optB88-vdW//rev-vdW-DF2 gives the reaction Mo(CH2CHCH2)Cp(CO)2* → Mo(CH2CHCH2)Cp(CO)* + CO* on Mo(110) precovered with 11.4 H per nm² (1.75 nm² cell) (remark: the same calculation in rev-vdW-DF2 missed its lab check on clean surfaces' barriers; an adsorbed state may be short-lived; no saddle, as the path falls straight to the products) an energy of the proposed path's top above the adsorbed reactant of 0.19 eV.

r²SCAN+rVV10//rev-vdW-DF2 gives the reaction Ru(tmm)(CO)3* → Ru(tmm)(CO)2* + CO* on Ru(0001) precovered with 7.5 H per nm² (1.59 nm² cell, tmm: trimethylenemethane) (remark: the same calculation in rev-vdW-DF2 missed its lab check on clean surfaces' barriers; an adsorbed state may be short-lived; no saddle, as the path falls straight to the products) an energy of the proposed path's top above the adsorbed reactant of 0.04 eV.